r2SCAN+rVV10 run on hexagonal Ce₃TiSb₅ (P6₃/mcm, hexagonal) finished: shear modulus = 39.2 GPa, Young's modulus = 97.9 GPa, Poisson ratio = 0.25, density = 7.47 g/cm³, hydrostatic bulk modulus = 64.9 GPa, universal anisotropy index = 0.04
r2SCAN+rVV10 run on monoclinic C₁₂H₁₀CuN₂O₆ (Cc, monoclinic) finished: shear modulus = 10.9 GPa, Young's modulus = 28.4 GPa, Poisson ratio = 0.30, density = 1.99 g/cm³, hydrostatic bulk modulus = 20.2 GPa, universal anisotropy index = 3.3
r2SCAN run on rhombohedral DyAu₃Al₇ (R3̄c, rhombohedral) finished: shear modulus = 70.1 GPa, Young's modulus = 175 GPa, Poisson ratio = 0.25, density = 7.99 g/cm³, hydrostatic bulk modulus = 114 GPa, universal anisotropy index = 0.22
r2SCAN+rVV10 run on monoclinic Ca₆Sb₃P (P2₁/c, monoclinic) finished: shear modulus = 16.5 GPa, Young's modulus = 43.2 GPa, Poisson ratio = 0.31, density = 3.24 g/cm³, hydrostatic bulk modulus = 36.1 GPa, universal anisotropy index = 0.47